First-principles data

## potassium platinum carbide (K<sub>2</sub>PtC<sub>2</sub>) in P-3m1, #164
HSE06@PBE results
calculated E<sub>g</sub>^dir: 1.695 eV

## ordered Ba<sub>0.5</sub>Sr<sub>0.5</sub>FCl in Imma, #74, uniaxial [001] strain of -0.75%
HSE06@PBE results
calculated E<sub>g</sub>^dir: 7.116 eV